Formula, Symmetry, Functional, Density of states within about 0.2 eV of the Fermi level [states/eV per atom], Spin polarisation near the Fermi level [%], Largest spin moment on one atom [μB]
tetragonal ScMn5Sn2C2, I4/mmm, PBEsol, 1.053, -14.80, 2.845